Q: What does PBE0-D3(BJ)//ωB97X-D3(BJ) give for the gas-phase abstraction Pt(acac)2 + NH2 → Pt(CH3C(O)CHC(CH2)O)(acac) + NH3 (acac: acetylacetonate) (remark: the same calculation in ωB97M-V missed its lab check on transition metals' reaction enthalpies)?
A: The ΔH_rxn at 298 K is -56.6 kJ/mol.

Q: What does G0W0@ωB97X-D3(BJ)//ωB97X-D3(BJ) give for gaseous GeMe3Et (name: ethyltrimethylgermane)?
A: The E_B of occupied level 1 (numbered from the HOMO, degenerate levels grouped) is 9.9 eV, the E_B of occupied level 2 (numbered from the HOMO, degenerate levels grouped) is 10.4 eV, the E_B of occupied level 3 (numbered from the HOMO, degenerate levels grouped) is 12.5 eV, the E_B of occupied level 4 (numbered from the HOMO, degenerate levels grouped) is 12.9 eV, the E_B of occupied level 5 (numbered from the HOMO, degenerate levels grouped) is 13.7 eV and the E_B of occupied level 6 (numbered from the HOMO, degenerate levels grouped) is 14.1 eV.

Q: What does ωB97X-D3(BJ) give for the pre-reactive complex for gas-phase ligand exchange between MoO2(C2H5)Br and Zn(C2H5)2 to form MoO2(C2H5)2 and Zn(C2H5)Br (spin-zero state)?
A: The Mo–Br distance (bond broken in the reaction) is 2.40 angstrom, the Mayer bond order of the Mo–Br bond broken in the reaction is 1.03, the Zn–C distance (bond broken in the reaction) is 1.97 angstrom, the Mayer bond order of the Zn–C bond broken in the reaction is 0.96, the d(Mo–C) for the bond formed by the reaction is 3.69 angstrom and the Mayer bond index of the Mo-C bond that the reaction creates is 0.00.

Task: estimate the r²SCAN result for interstitial O at the Σ5 (310)[001] symmetric tilt grain boundary in fcc Cu (one oxygen atom for every 0.20 nm² of grain boundary, elongated normal to it at 0 K with transverse dimensions constrained, 40-site bicrystal of least width 3.6 Å, boundaries separated by 12 Å, strain based on the clean bicrystal's length, positive values tensile).
Answer: normal stress at 0% strain -7.2 GPa, normal stress at 3% strain -0.9 GPa, normal stress at 6% strain 4.3 GPa, normal stress at 9% strain 8.4 GPa and normal stress at 12% strain 10.6 GPa